Computed values

formula, system, theory, remark, result
reaction Co(tmeda)* → Co* + tmeda* on Co/Si-terminated CoSi(100), tmeda: tetramethylethylenediamine, harmonic transition-state theory on rev-vdW-DF2, this method missed its lab check on barriers; DFT didn't follow the whole path, "log10 of the forward rate constant in s⁻¹ at 200 °C -1.4; log10 of the forward rate constant in s⁻¹ at 300 °C 1.0; log10 of the forward rate constant in s⁻¹ at 400 °C 2.7; log10 of the site-normalized backward rate constant in s⁻¹ at unit coverages, 300 °C 4.7"
reaction Hf(HI)N* → HfN* + HI* on Hf/N-terminated HfN(100), -, harmonic transition-state theory on rev-vdW-DF2, this method missed its lab check on barriers; the program warned about an electronic state; freeing the products takes more than this barrier; the saddle is mainly another motion than the bond's breaking; a reactant or product has no intact minimum, log10 of the forward rate constant in s⁻¹ at 200 °C 9.3; log10 of the forward rate constant in s⁻¹ at 300 °C 9.9; log10 of the forward rate constant in s⁻¹ at 400 °C 10.2
"NO* + * → N* + O* on Si-terminated Mo5Si3(110), with * a surface site", -, harmonic transition-state theory on RPBE//rev-vdW-DF2, -, "log10 of the forward rate constant in s⁻¹ at 200 °C 10.3; log10 of the forward rate constant in s⁻¹ at 300 °C 10.9; log10 of the forward rate constant in s⁻¹ at 400 °C 11.3; log10 of the site-normalized backward rate constant in s⁻¹ at unit coverages, 300 °C -11.9"
Me-amd* + NH3* → HMe-amd* + NH2* on the Ru(10-11) surface, "HMe-amd: N,N'-dimethylacetamidine, Me-amd: N,N'-dimethylacetamidinate", harmonic transition-state theory on optB88-vdW//rev-vdW-DF2, "the same calculation in rev-vdW-DF2 missed its lab check on barriers; the barrier may be too low, as DFT didn't follow the whole path", "log₁₀(k_1/s⁻¹), forward step, per site with θ = 1 for each adsorbed reactant, T = 200 °C 3.0; log₁₀(k_1/s⁻¹), forward step, per site with θ = 1 for each adsorbed reactant, T = 300 °C 4.4; log₁₀(k_1/s⁻¹), forward step, per site with θ = 1 for each adsorbed reactant, T = 400 °C 5.4; log10 of the site-normalized backward rate constant in s⁻¹ at unit coverages, 300 °C 6.3"
reaction Al(C2H5)2(EtCp)* → Al(C2H5)(EtCp)* + C2H5* on Al/Ni-terminated NiAl(110), -, harmonic transition-state theory on optB88-vdW//rev-vdW-DF2, the same calculation in rev-vdW-DF2 missed its lab check on barriers; a bond is so stretched that an adsorbate may be little more than its pieces; the path may not begin at the reactant's pose, log10 of the forward rate constant in s⁻¹ at 200 °C 11.4; log10 of the forward rate constant in s⁻¹ at 300 °C 11.6; log10 of the forward rate constant in s⁻¹ at 400 °C 11.7
surface step RhCl(CO)2* + B* → Rh(CO)2* + BCl* on the (211) face of rhodium, -, harmonic transition-state theory on optB88-vdW//rev-vdW-DF2, "the same calculation in rev-vdW-DF2 missed its lab check on barriers; a lower path, on which other bonds change too, may exist; the barrier may be too low, as DFT didn't follow the whole path", "log₁₀(k_1/s⁻¹), forward step, per site with θ = 1 for each adsorbed reactant, T = 200 °C 0.8; log₁₀(k_1/s⁻¹), forward step, per site with θ = 1 for each adsorbed reactant, T = 300 °C 2.9; log₁₀(k_1/s⁻¹), forward step, per site with θ = 1 for each adsorbed reactant, T = 400 °C 4.4; log10 of the site-normalized backward rate constant in s⁻¹ at unit coverages, 300 °C 3.2"
reaction ZrCl4* + H* → ZrCl3* + HCl* on Si-terminated ZrSi2(021) (axes c < a < b), -, harmonic transition-state theory on optB88-vdW//rev-vdW-DF2, the same calculation in rev-vdW-DF2 missed its lab check on barriers; the saddle is mainly another motion than the bond's breaking, "log₁₀(k_1/s⁻¹), forward step, per site with θ = 1 for each adsorbed reactant, T = 200 °C -1.9; log₁₀(k_1/s⁻¹), forward step, per site with θ = 1 for each adsorbed reactant, T = 300 °C 0.9; log₁₀(k_1/s⁻¹), forward step, per site with θ = 1 for each adsorbed reactant, T = 400 °C 2.8; log10 of the site-normalized backward rate constant in s⁻¹ at unit coverages, 300 °C 11.4"
the reaction CH2CNCH* → CH2CNC* + H* on Al-terminated RuAl(100), -, harmonic transition-state theory on RPBE//rev-vdW-DF2, "the program warned about an electronic state; the barrier may be far too high, as the path may not begin at the reactant's lowest pose", "log10 of the forward rate constant in s⁻¹ at 200 °C 0.3; log10 of the forward rate constant in s⁻¹ at 300 °C 2.7; log10 of the forward rate constant in s⁻¹ at 400 °C 4.4; log10 of the site-normalized backward rate constant in s⁻¹ at unit coverages, 300 °C 7.1"
"cleavage of hydrogen from surface-bound AlH(CH3)2I, with Al(CH3)2I and H both staying adsorbed, on θ-CuAl2(001) terminated by aluminum", -, harmonic transition-state theory on RPBE//rev-vdW-DF2, -, "log10 of the forward rate constant in s⁻¹ at 200 °C 7.4; log10 of the forward rate constant in s⁻¹ at 300 °C 8.3; log10 of the forward rate constant in s⁻¹ at 400 °C 8.9; log10 of the site-normalized backward rate constant in s⁻¹ at unit coverages, 300 °C 10.3"
dissociation of adsorbed TiF2 into adsorbed TiF and adsorbed F on the Si-terminated (021) surface of C49-TiSi2 (indexed with a < c < b), -, harmonic transition-state theory on r2SCAN+rVV10//rev-vdW-DF2, the same calculation in rev-vdW-DF2 missed its lab check on barriers; the surface itself rearranges, log10 of the forward rate constant in s⁻¹ at 200 °C 7.1; log10 of the forward rate constant in s⁻¹ at 300 °C 8.2; log10 of the forward rate constant in s⁻¹ at 400 °C 8.9
formation of MoF6* and NH3* from Mo(NH3)F6* on the Mo/N-terminated (001) facet of β-phase Mo2N, -, harmonic transition-state theory on optB88-vdW//rev-vdW-DF2, the same calculation in rev-vdW-DF2 missed its lab check on barriers, log10 of the forward rate constant in s⁻¹ at 200 °C 4.0; log10 of the forward rate constant in s⁻¹ at 300 °C 5.8; log10 of the forward rate constant in s⁻¹ at 400 °C 7.1
the reaction Ti(NH2)F2* + H* → Ti(NH2)F* + HF* on N/Ti-terminated TiN(100), -, harmonic transition-state theory on rev-vdW-DF2, this method missed its lab check on barriers; freeing the products takes more than this barrier; a reactant or product has no intact minimum, "log₁₀(k_1/s⁻¹), forward step, per site with θ = 1 for each adsorbed reactant, T = 200 °C -4.5; log₁₀(k_1/s⁻¹), forward step, per site with θ = 1 for each adsorbed reactant, T = 300 °C -1.5; log₁₀(k_1/s⁻¹), forward step, per site with θ = 1 for each adsorbed reactant, T = 400 °C 0.6"